Calculated properties

formula & space group & functional & inverse screening radius [Å⁻¹] \\
\hline
rhombohedral Na$_2$HfBr$_6$ & No. 148 & a fit to the RPA's screening (on r²SCAN's bands) & 1.18 \\
chalcopyrite CuAlS$_2$ & - & a fit to the RPA's screening (on r²SCAN's bands) & 1.28 \\
Cs2CaTe2 & P-3m1 & a fit to the RPA's screening (on r²SCAN's bands) & 1.10 \\
ScAlO$_3$ perovskite & - & a fit to the RPA's screening (on r²SCAN's bands) & 1.49 \\
tetragonal ordered NaI$_{0.2}$Cl$_{0.8}$ & No. 87 & a fit to the RPA's screening (on r²SCAN's bands) & 1.21 \\
AgBiCl6 & C2 & a fit to the RPA's screening (on r²SCAN's bands) & 1.17 \\
tetragonal ZnBeS$_2$ & No. 115 & a fit to the RPA's screening (on r²SCAN's bands) & 1.31 \\
HgZnSeS & P3m1 & a fit to the RPA's screening (on r²SCAN's bands) & 1.22 \\
rhombohedral PbCdBr$_3$ & No. 148 & a fit to the RPA's screening (on r²SCAN's bands) & 1.15 \\
Na2SiTeO6 & P-1 & a fit to the RPA's screening (on r²SCAN's bands) & 1.40 \\
trigonal PbO$_2$ & No. 164 & a fit to the RPA's screening (on r²SCAN's bands) & 1.33 \\
monoclinic RbGeBr$_3$ & No. 11 & a fit to the RPA's screening (on r²SCAN's bands) & 1.17 \\